| Compound | Symmetry | Case | Method | Result |
|---|---|---|---|---|
| rhombohedral Ba₈Pt₃P | R-3m, No. 166 | (01-15) face, top layer 2 Ba, then PtP and, on the other side, top layer 2 Ba, then 2 Pt | r2SCAN+rVV10 | surface energy γ̄ (mean of top and bottom surfaces) 0.41 J/m2; mean tensile surface stress averaged over in-plane directions 0.2 N/m |
| triclinic CoMnV₄O₁₂ | P1, No. 1 | (010) face, top layer O (out of VO), then V (out of VO) and O and, on the other side, top layer O (out of VO), then V (out of VO) and 2 O | r2SCAN+U | surface energy γ̄ (mean of top and bottom surfaces) 0.38 J/m2; ESS − EV (filled surface states) 0.14 eV; mean tensile surface stress averaged over in-plane directions 0.5 N/m |
| tetragonal Mg₂Au₃Zn | P4/mmm, No. 123 | (001) face, top layer Zn, then Au and, on the other side, top layer Au, then Mg, Au and Mg | r2SCAN meta-GGA | surface energy γ̄ (mean of top and bottom surfaces) 1.14 J/m2; mean tensile surface stress averaged over in-plane directions 0.6 N/m |
| Sc3SiSe2 | C2/c | (110) surface, ending in Sc over Se and, on the other side, ending in Se over Sc | r2SCAN meta-GGA | surface energy γ̄ (mean of top and bottom surfaces) 1.03 J/m2; mean tensile surface stress averaged over in-plane directions 0.4 N/m |